Calculated properties

tetragonal Pb5C4Ge (I-4, no. 82) was studied in r2SCAN+rVV10, where its density of states within about 0.2 eV of the Fermi level equals 0.028 states/eV per atom.
Within MS-PBEl, hexagonal TaRhPt (P63/mmc, no. 194) is found to have a density of states within about 0.2 eV of the Fermi level of 0.595 states/eV per atom.
tetragonal Zr2MoCu (P4/mmm, no. 123) (lattice parameters set to Zr2MoAu values) was studied in r2SCAN+SOC, where its density of states within about 0.2 eV of the Fermi level equals 0.927 states/eV per atom and its mean Fermi velocity equals 3.641 10⁵ m/s.
hexagonal CuIn (P63/mmc, no. 194) was studied in hybrid DFT (HSE06), where its density of states within about 0.2 eV of the Fermi level equals 0.384 states/eV per atom and its mean Fermi velocity equals 11.98 10⁵ m/s.
cubic TiNiCoAl (F-43m, no. 216) was studied in DFT (LDA), where its density of states within about 0.2 eV of the Fermi level equals 0.890 states/eV per atom and its mean Fermi velocity equals 2.687 10⁵ m/s.
rhombohedral ScTaP2 (R-3m, no. 166) (lattice parameters set to ScZrP2 values) was studied in DFT (r2SCAN), where its density of states within about 0.2 eV of the Fermi level equals 0.391 states/eV per atom, its mean Fermi velocity equals 5.064 10⁵ m/s, its Drude plasma energy (mean over directions) equals 4.077 eV, its Drude plasma energy (in the basal plane) equals 4.358 eV, its Drude plasma energy (along c) equals 3.446 eV and its resistivity times mean free path, ρλ (mean over directions) equals 16.91 10⁻¹⁶ Ω m².
Within DFT (r2SCAN), orthorhombic ordered VZr0.5Ti0.5N2 (Cmmm, no. 65) (remark: not the ground state; doubtful) is found to have a density of states within about 0.2 eV of the Fermi level of 0.669 states/eV per atom.
trigonal Zn2Ga2Sn (P-3m1, no. 164) (lattice parameters set to Au2Ga2Sn values) was studied in hybrid DFT (HSE06), where its density of states within about 0.2 eV of the Fermi level equals 0.382 states/eV per atom.
Within DFT (r2SCAN), SrMgZn2Al2 (P-3m1) is found to have a density of states within about 0.2 eV of the Fermi level of 0.376 states/eV per atom, a Drude plasma energy (mean over directions) of 5.018 eV, a Drude plasma energy (in the basal plane) of 5.232 eV, a Drude plasma energy (along c) of 4.559 eV, a resistivity times mean free path, ρλ (mean over directions) of 15.63 10⁻¹⁶ Ω m² and a resistivity times mean free path, ρλ (in the basal plane) of 14.30 10⁻¹⁶ Ω m².
Within r2SCAN-L, cubic CdRuNiPb (F-43m, no. 216) is found to have a density of states within about 0.2 eV of the Fermi level of 0.696 states/eV per atom and a mean Fermi velocity of 3.791 10⁵ m/s.
Within hybrid DFT (HSE06), tetragonal Cu2AgZn (P4/mmm, no. 123) is found to have a density of states within about 0.2 eV of the Fermi level of 0.246 states/eV per atom.
In2AuSn2 (P3m1) was studied in DFT-PBEsol, where its density of states within about 0.2 eV of the Fermi level equals 0.419 states/eV per atom, its Drude plasma energy (mean over directions) equals 6.970 eV, its Drude plasma energy (in the basal plane) equals 6.995 eV, its Drude plasma energy (along c) equals 6.920 eV, its resistivity times mean free path, ρλ (mean over directions) equals 11.08 10⁻¹⁶ Ω m² and its resistivity times mean free path, ρλ (in the basal plane) equals 11.22 10⁻¹⁶ Ω m².